Simulation summary

* MnCl4 (space group P2/c), neutral Cl interstitial, 30-atom cell: DFT-LDA net spin magnetic moment per cell 19 μ_B, maximum site-projected spin moment 3.801 μ_B
* In₂Ga₅As₆Sb (space group Imm2, No. 44), Ga(As) (q = 0) (site 4 of 6), 28-site supercell: DFT (PBEsol) (remark: doubtful) net spin magnetic moment per cell 0.098 μ_B
* WAlO₄ (space group C2/m, No. 12), B(O) (site 2 of 3), 1 out of 24: r²SCAN+rVV10 net spin magnetic moment per cell 1 μ_B, maximum site-projected spin moment 0.294 μ_B
* LiBa₄Ta₃O₁₂ (space group Im3̄m, No. 229), Va(O) (q = 0) (5-fold site), 40-site supercell: DFT (PBEsol) (remark: doubtful: the moment doesn't fit the electron count, so bands are partly filled on this k-mesh) net spin magnetic moment per cell 1.485 μ_B, maximum site-projected spin moment 0.133 μ_B
* InAl₆Sb₇ (space group R3m, No. 160), Va(Sb) (q = 0) (site 1 of 7), 42-site supercell: DD-PBE0 (remark: doubtful) net spin magnetic moment per cell 0.000 μ_B, maximum site-projected spin moment 0.000 μ_B
* Cu₂MnSiSe₄ (space group I4̄2m, No. 121), Va(Cu) (q = 0), 32-site supercell: vdW-DF2 net spin magnetic moment per cell 19 μ_B, maximum site-projected spin moment 4.106 μ_B
* Ge₂ZrTiO₆ (space group R3m, No. 160), Li(Ge) (site 2 of 2), 1 out of 6: PBEsol+SOC (remark: doubtful) net spin magnetic moment per cell 0.125 μ_B, maximum site-projected spin moment 0.046 μ_B
* KP2BiSe6 (space group P21), neutral Se-on-Bi antisite, 40-atom cell: r²SCAN+rVV10 net spin magnetic moment per cell 1 μ_B, maximum site-projected spin moment 0.240 μ_B
* kaliochalcite (KH₃Cu₂S₂O₁₀), Va(O) (q = 0) (site 4 of 4), 36-site supercell: r2SCAN meta-GGA net spin magnetic moment per cell 4 μ_B, maximum site-projected spin moment 0.733 μ_B
* P₂S₇ (space group P1̄, No. 2), Sb(S) (site 3 of 7), 1 out of 28: r²SCAN+D4 net spin magnetic moment per cell 1 μ_B, maximum site-projected spin moment 0.305 μ_B
* NaSr₃RuO₆ (space group R3̄c, No. 167), Rh(Ru), 1 out of 4: DFT (PBEsol) (remark: not the ground state; doubtful) net spin magnetic moment per cell 7 μ_B, maximum site-projected spin moment 1.576 μ_B
* thortveitite-type In₂Ge₂O₇ (space group C2/m, No. 12), Ca(In), 1 out of 6: DFT (PBEsol) net spin magnetic moment per cell 1 μ_B, maximum site-projected spin moment 0.292 μ_B